At the r²SCAN level, the Mo 3d core level of A15 Mo3Si (space group Pm-3n, no. 223) (reference: molybdenum, in space group 229) shows a binding energy from the Fermi level of 227.71 eV, a binding energy shift of -0.19 eV, an initial state part of the shift of -0.10 eV and a screening part of the shift of -0.09 eV.
According to r2SCAN and r2SCAN+rVV10, C6H15NO8 (space group P21, no. 4) has an electronic permittivity of 2.40, an ionic permittivity of 1.99, a refractive index of 1.55, a birefringence of 0.081, a reflectance below the gap of 0.046 and an electronic polarisability of 18.0 Å³ per formula unit.
According to HSE06, BeCN2 (space group I-4m2, no. 119) has an electronic permittivity of 3.45, a refractive index of 1.86, a birefringence of 0.643, a reflectance below the gap of 0.090 and an electronic polarisability of 4.06 Å³ per formula unit.
At the HSE06 level, BHKO9P2Sc (space group P-1, no. 2) shows an electronic permittivity of 2.55, a refractive index of 1.60, a birefringence of 0.024, a reflectance below the gap of 0.053 and an electronic polarisability of 14.6 Å³ per formula unit.
According to r²SCAN, HgMoO4 (space group C2/c, no. 15) (T = 600 K) has a median speed (heat carriers along the best direction) of 1.7 km/s and a median lifetime (heat carriers along the best direction) of 4.3 ps.
At the r²SCAN level, rorisite (CaClF) (T = 300 K) shows a frequency below which heat is carried in 100 nm grains (50%) of 114 cm-1 and a frequency below which heat is carried in 100 nm grains (90%) of 269 cm-1.
According to r2SCAN with spin–orbit coupling, electrons in Cu2GaAlS4 (space group I-4) has a Seebeck coefficient at 900 K (doping 1e+18 per cm³) of -466 μV/K, a Seebeck coefficient at 900 K (doping 1e+19 per cm³) of -275 μV/K and a Seebeck coefficient at 900 K (doping 1e+20 per cm³) of -134 μV/K.
According to r2SCAN+rVV10, ZnMnTeSe (space group R3m) has a mean on site force constant (Zn) of 97 N/m, a mean on site force constant (Mn) of 94 N/m, a mean on site force constant (Te) of 126 N/m and a mean on site force constant (Se) of 114 N/m.
At the r2SCAN+U level, MnO7P2 (space group P21, no. 4) shows a highest phonon frequency of 1238 cm-1, a highest longitudinal phonon frequency at gamma of 1238 cm-1, a mean phonon frequency of 535 cm-1, a Debye temperature of the mean phonon frequency of 1027 K, a widest phonon gap of 137 cm-1 and a zero point energy of 99.6 meV/atom.
At the r2SCAN with spin–orbit coupling level, electrons in SrScSi4N7 (space group P63mc) shows a Seebeck coefficient at 600 K (doping 1e+18 per cm³) of -718 μV/K, a Seebeck coefficient at 600 K (doping 1e+19 per cm³) of -520 μV/K, a Seebeck coefficient at 600 K (doping 1e+20 per cm³) of -328 μV/K and a Seebeck coefficient at 600 K (doping 1e+21 per cm³) of -155 μV/K.
At the r2SCAN and r2SCAN+rVV10 level, CdZnSe2 (space group I-42d) shows a static permittivity of 9.7.
According to r2SCAN+U, B2Fe3O6 (space group Pnnm, no. 58) (T = 300 K) has a lattice thermal conductivity of 4.6 W/(m K), an isotopically pure lattice thermal conductivity of 4.7 W/(m K), a lattice thermal conductivity in 100 nm grains of 3.5 W/(m K), a lattice thermal diffusivity of 1.6 mm²/s, an isochoric heat capacity of 2.81 MJ/(m³ K) and a heat capacity weighted anharmonic linewidth percent of frequency of 2.8.
According to r²SCAN, As2Ba4O (space group I4mm, no. 107) has a powder d of 19.1 pm/V, a largest d with pump and harmonic polarised alike of 31.0 pm/V and a Miller ratio of 0.065 pm/V.
According to r2SCAN with spin–orbit coupling, AgF6V (space group P42/mcm, no. 132) (remark: The undoped crystal's own electrons and holes change the coefficient by 10 μV/K or more up to 10¹⁹ per cm³ at 900 K, and the second set's often at heavier doping and lower temperature too. Those values hang on the gap, and on giving electrons and holes the same relaxation time. r2SCAN usually makes a gap too narrow. HSE06 gives these bands a gap of 2.40 eV; The holes are so heavy that they may hop rather than move in bands, which the calculation assumes) has a undoped Seebeck coefficient (a, 600 K) of 891 μV/K, a undoped Seebeck coefficient (a, 900 K) of 585 μV/K, a undoped Seebeck coefficient (c, 600 K) of 676 μV/K and a undoped Seebeck coefficient (c, 900 K) of 458 μV/K.
At the r2SCAN+U level, Ni2Te3O8 (space group C2/c) (remark: without LO-TO splitting) shows a top optical phonon of 755 cm⁻¹.
At the r²SCAN level, O8RhSr4Ta (space group Cmmm, no. 65) shows a calculated band gap of 1.93 eV.